indium gallium magnesium oxide (InGaMgO4) (R3m) (under biaxial strain of -3% in the (0001) plane) was studied in PET-OMat-S (machine-learned potential), where its volume equals 11.7 Å³ per atom.
potassium vanadium niobium oxide (K2VNbO6) (P4/mmm) was studied in GGA-PBEsol, where its volume equals 11.8 Å³ per atom.